ZrNbSn (I4/mmm), +1% biaxial strain in the (110) plane / LDA / electronic DOS in a window of about ±0.2 eV centered on the Fermi energy: 0.563 states/eV per atom / energy relative to the unstrained structure: 4.319 meV atom⁻¹ / average in-plane normal stress (+ tensile, − compressive): 3.326 GPa
HfIrGe2 (P4/nmm, No. 129) / r²SCAN / electronic DOS in a window of about ±0.2 eV centered on the Fermi energy: 0.330 states/eV per atom
BaCu2Al (R-3m, No. 166), uniaxial [0001] strain of +2.25% / r²SCAN / electronic DOS in a window of about ±0.2 eV centered on the Fermi energy: 0.467 states/eV per atom / mean magnitude of the group velocity on the Fermi surface: 6.220 10⁵ m/s / energy relative to the unstrained structure: 2.771 meV atom⁻¹ / uniaxial tensile stress (negative in compression): 1.795 GPa
CaPtSiGe2 (I4mm) / LDA / electronic DOS in a window of about ±0.2 eV centered on the Fermi energy: 0.327 states/eV per atom
FeCr2S4 (C2/m), -0.8% biaxial strain in the (001) plane / LDA / electronic DOS in a window of about ±0.2 eV centered on the Fermi energy: 0.720 states/eV per atom
HfSnSe2Te2 (P-3m1, No. 164), uniaxial [0001] strain of -3.6% / HSE12s / electronic DOS in a window of about ±0.2 eV centered on the Fermi energy: 0.112 states/eV per atom
NiAl (Pmmn, No. 59) / LDA / electronic DOS in a window of about ±0.2 eV centered on the Fermi energy: 0.557 states/eV per atom / mean magnitude of the group velocity on the Fermi surface: 4.586 10⁵ m/s
RuNiCuAl2 (I4mm, No. 107) / HSE06 / electronic DOS in a window of about ±0.2 eV centered on the Fermi energy: 0.289 states/eV per atom
Co2ZrGe2 (I4/mmm, No. 139), -0.8% biaxial strain parallel to (110) / HSE03 / electronic DOS in a window of about ±0.2 eV centered on the Fermi energy: 0.353 states/eV per atom / energy relative to the unstrained structure: 2.187 meV atom⁻¹ / average in-plane normal stress (+ tensile, − compressive): -3.147 GPa
Cu3BiS2Te2 (Cmm2, No. 35) / vdW-DF-cx / electronic DOS in a window of about ±0.2 eV centered on the Fermi energy: 0.423 states/eV per atom
Ni2Si (Pmmn, No. 59), in the Ni2Ge lattice / r²SCAN / electronic DOS in a window of about ±0.2 eV centered on the Fermi energy: 0.362 states/eV per atom / orientationally averaged unscreened plasma frequency: 4.075 eV / product of resistivity and electron mean free path, averaged over directions: 14.44 10⁻¹⁶ Ω m²; vs experiment: unstrained Ni2Si (Pnma): plasma energy 2.4 eV (optical)
TiRh2Al (P4/mmm, No. 123) / LDA / electronic DOS in a window of about ±0.2 eV centered on the Fermi energy: 0.753 states/eV per atom / mean magnitude of the group velocity on the Fermi surface: 3.048 10⁵ m/s
ZrSnSe4 (P2/m, No. 10) / r²SCAN+D3(BJ) / electronic DOS in a window of about ±0.2 eV centered on the Fermi energy: 0.164 states/eV per atom
PbSiGe2 (C2/m, No. 12), uniaxial [010] strain of +3% / HSEsol / electronic DOS in a window of about ±0.2 eV centered on the Fermi energy: 0.022 states/eV per atom
PdNi2AgIn2 (Cmmm) / HSE06 / electronic DOS in a window of about ±0.2 eV centered on the Fermi energy: 0.326 states/eV per atom
Pt5Pd (Cmmm, No. 65) / HSE06 / electronic DOS in a window of about ±0.2 eV centered on the Fermi energy: 1.227 states/eV per atom